With DFT (PBEsol), we obtain for NaCl-type lutetium(III) nitride (001) (7.0 Å thick layer) a mean nearest-neighbor separation of 2.281 Å, a slab thickness d between the centres of the outermost atoms of 4.575 Å and a closest atom–atom distance of 2.274 Å.